Formula; Theory; Valence offset (film less substrate) [eV]; Conduction offset (film less substrate) [eV]
trigonal ZrS2(0001)/hexagonal Ba4Ta2O9(0001) heterointerface; r²SCAN+rVV10 with HSE06 band edges; -0.10; -4.03